TaPt$_{3}$Se$_{8}$ (#12)
functional: LDA
density of states within about 0.4 eV of the Fermi level: 0.318 states/eV per atom

VPdSi (#62)
functional: AM05
density of states within about 0.4 eV of the Fermi level: 0.897 states/eV per atom
spin polarisation near the Fermi level: 11.44 %
largest spin moment on one atom: 0.294 μB

Mn3Fe3PdNi (Cmcm), at 3 GPa
functional: r2SCAN
density of states within about 0.4 eV of the Fermi level: 0.672 states/eV per atom
spin polarisation near the Fermi level: -59.51 %
largest spin moment on one atom: 3.557 μB

HfZr$_{3}$Co$_{4}$Pt$_{4}$In$_{4}$ (#215), ↑↑ spin arrangement
functional: HISS
density of states within about 0.4 eV of the Fermi level: 0.130 states/eV per atom
spin polarisation near the Fermi level: 75.89 %
largest spin moment on one atom: 1.907 μB

Sr3NiN3 (Cmcm)
functional: r2SCAN
density of states within about 0.4 eV of the Fermi level: 0.455 states/eV per atom

Ti$_{3}$Se$_{5}$ (#15), +2.4% [010] uniaxial strain
functional: PBEsol
density of states within about 0.4 eV of the Fermi level: 0.649 states/eV per atom
energy relative to the unstrained cell: 3.272 meV/atom
uniaxial stress, positive in tension: 2.436 GPa

Hf$_{2}$S$_{3}$Te (#12), under uniaxial strain of +2% in the [010] direction, other dimensions fixed
functional: rev-vdW-DF2
density of states within about 0.4 eV of the Fermi level: 0.129 states/eV per atom
energy relative to the unstrained cell: 2.757 meV/atom
uniaxial stress, positive in tension: 2.024 GPa

FeRuGa (#38)
functional: PBEsol
density of states within about 0.4 eV of the Fermi level: 0.913 states/eV per atom
spin polarisation near the Fermi level: 8.55 %
largest spin moment on one atom: 2.311 μB

CuAl2O4 (Fd-3m)
functional: OFR2
density of states within about 0.4 eV of the Fermi level: 0.449 states/eV per atom
spin polarisation near the Fermi level: -83.46 %
largest spin moment on one atom: 0.642 μB

Ca$_{2}$CrP$_{3}$ (#2), (001) biaxial strain, ε = -3%
functional: SCAN+rVV10
density of states within about 0.4 eV of the Fermi level: 0.400 states/eV per atom

Sc$_{6}$Zr$_{3}$SO$_{2}$ (#12), [001]–[010] shear strain: +6.75%
functional: r2SCAN+SOC
density of states within about 0.4 eV of the Fermi level: 0.858 states/eV per atom

Sn$_{3}$Cd$_{3}$Se$_{5}$Te (#99), at the lattice parameters of Sn$_{3}$Ge$_{3}$Se$_{5}$Te
functional: HSE06
density of states within about 0.4 eV of the Fermi level: 0.110 states/eV per atom